Q: What does LAK on r2SCAN geometries give for an O atom (bonded to 2 In and 1 Zn at 2.02 to 2.11 Å) in amorphous In-Ga-Zn oxide (In:Ga:Zn = 2:2:1) (defect-free, quenched sample 4) (remark: such values missed their lab check; a learned potential made the glass)?
A: The C_Q(¹⁷O) is 4.66 MHz.

Q: What does r2SCAN + transition-state theory with a kT/h prefactor give for near-interface regular oxygen atom, a-SiO<sub>2</sub> on a-InGaZnO<sub>4</sub> (0.1 Å into the amorphous SiO2 from interface 2, total charge +1, reaction: O-H → H on another O, sought towards the channel's middle) (remark: one path at one site in one model; not checked against measurements)?
A: The order of magnitude, log10(k/s⁻¹), of the forward rate with zero-point vibrational energy correction at 125 °C is 3.4, the order of magnitude, log10(k/s⁻¹), of the forward rate with zero-point vibrational energy correction at 400 °C is 7.5, the log10 of the ZPE-corrected reverse rate constant in s⁻¹ at 125 °C is -3.3 and the log10 of the ZPE-corrected reverse rate constant in s⁻¹ at 400 °C is 3.5.

Q: What does r2SCAN meta-GGA give for one impact of a neutral 25 eV Ar atom on rearranged form of amorphous SiO2 with F (incident along the normal, aimed at a point 0.1 Å from the middle of the widest gap between the top atoms, on a line that passes 1.84 Å from F 0.5 Å below the top and 1.56 Å from O 1.2 Å below the top, slab at 0 K, at the moment of the greatest force on the projectile) (remark: not checked against measurements; one trajectory, not a mean; a learned potential made the glass)?
A: The potential energy V (zero for the slab at rest with the projectile far away) is 12.65 eV.

Task: estimate the rev-vdW-DF2 result for Mo(C<sub>6</sub>H<sub>6</sub>)<sub>2</sub>* → Mo(C<sub>6</sub>H<sub>6</sub>)* + C<sub>6</sub>H<sub>6</sub>* on Mo(321) (remark: this method missed its lab check; DFT didn't follow the whole path).
Answer: intrinsic activation energy of the surface step, from the adsorbed reactant 0.12 eV and apparent activation barrier, referenced to the gas-phase reactant -4.72 eV

Task: estimate the r2SCAN+rVV10 result for a freestanding (001)-oriented tetragonal Hf<sub>0.5</sub>Zr<sub>0.5</sub>O<sub>2</sub> (P42/nmc) thin film with a thickness of 4 cation layers (indexed on a 3.6 × 3.6 × 5.2 Å cell, Hf and Zr in alternate planes, with 2 H2O taken up on each face per 26 Å² cell) (remark: not checked against measurements; it may have no barrier to the lower form; sensitive to the arrangement of H; only metastable; the k-mesh can miss a band edge).
Answer: surface ionization potential on the side where the vacuum level lies higher 5.73 eV, surface ionization potential on the side where the vacuum level lies lower 5.16 eV, electron affinity χ on the side with the higher vacuum level 1.45 eV, electron affinity (EA) on the lower-vacuum-level side 0.88 eV and computed E<sub>gap</sub> (counting any surface states) 4.3 eV

Q: What does r2SCAN meta-GGA give for H-doped InGaZnO<sub>4</sub> (R3m, 2.78% of O sites substituted, 1.4×10²¹ cm⁻³) (crystal with Ga and Zn in separate layers, periodic array of neutral dopants, site beside 1 Ga and 3 Zn, at the undoped r2SCAN lattice, site symmetry m, no spin-orbit coupling) (remark: not checked against measurements)?
A: The Fermi level position above the CBM (pristine host, same electron density, compensating jellium) is 1.344 eV.

Q: What does r2SCAN+rVV10 give for the TaN/Al<sub>0.75</sub>Sc<sub>0.25</sub>N/TaN stack in short circuit ((0001)-oriented wurtzite film, N-terminated (111) electrodes) (8 cation planes thick, ordered alloy with zigzag chains of the rarer cation, rock-salt TaN strained to fit the film, abrupt single-domain model, planes counted from the interface that the polarization points away from) (remark: not checked against measurements; an electrode reconstructed)?
A: The out-of-plane polar cation–anion displacement in cation layer 1 is 0.53 Å, the out-of-plane polar cation–anion displacement in cation layer 2 is 0.56 Å, the out-of-plane polar cation–anion displacement in cation layer 3 is 0.57 Å, the out-of-plane polar cation–anion displacement in cation layer 4 is 0.56 Å, the out-of-plane polar cation–anion displacement in cation layer 5 is 0.56 Å and the out-of-plane polar cation–anion displacement in cation layer 6 is 0.56 Å.

Q: What does PBE0-D3(BJ)/SMD//B3LYP-D4 give for OH⁻-induced splitting of Ga(OH)<sub>2</sub>(H<sub>2</sub>O)-OGa(OH)<sub>2</sub>(H<sub>2</sub>O) (Ga<sub>2</sub>O<sub>3</sub> model cluster) at its Ga–O bond under aqueous conditions (3 further explicit waters, etchant at 1 mol/L, hydrolysis) (remark: this method missed its lab check; the change with temperature is unreliable; the metal has fewer neighbors than in many solids, so may react far more easily than its film; the metal may hold too few waters; ωB97M-V's barriers on metals are below measured ones; forms with a further bridge, which can be much lower, were left out)?
A: The log10 k (Eyring, per bond, k in s⁻¹, 80 °C, 1 M etchant) is 8.2.